Computed values

At the LAK on r²SCAN geometries level, an O atom (bonded to 3 In and 1 Ga; 2.65 Å from the defect) at interstitial H (charge +1; as a hydroxyl; nearest metals Ga at 2.4 Å, In at 2.5 Å, In at 2.8 Å, In at 2.9 Å and In at 3.0 Å) in amorphous mixed oxide of indium, gallium and zinc in the atomic proportions 3:2:1 (remark: such values missed their lab check; a learned potential made the glass) shows a ¹⁷O quadrupolar coupling constant C_Q of -2.67 MHz. According to r2SCAN, a Zn atom (with a share of the trapped electrons; neighbours O at 2.02, 2.06 and 2.10 Å; nearest metal Ga at 2.44 Å; 3.83 Å from the defect) at interstitial H (charge -1; as a hydroxyl; nearest metals Ga at 2.3 Å, Ga at 2.5 Å, Ga at 2.5 Å, Zn at 3.0 Å and Zn at 3.5 Å) in amorphous Ga-Zn oxide (Ga:Zn = 1:2) (remark: a learned potential made the glass; metals trap two of the electrons, and in HSE06 such forms are almost never as stable as charge +1) has a sphere-projected s population difference for the same atom (defective minus defect-free) of 0.06.